Computed values

AM05 predicts that Mg4BiPN6 (Cm) has a computed electronic band gap of 1.26 eV.